Calculated properties

* PbSbO2I (space group No. 11): GGA-PBEsol (remark: doubtful) effective mass of electrons 0.63 mₑ
* KGeTe3 (space group P-1): GGA-PBEsol effective mass of electrons 0.47 mₑ
* ordered In0.5Ga0.5Al2NP2 (space group No. 8): PBEsol+D3(BJ) effective mass of electrons 0.18 mₑ
* Ba4Zn2PNAs2 (space group Pm): GGA-PBEsol effective mass of electrons 0.31 mₑ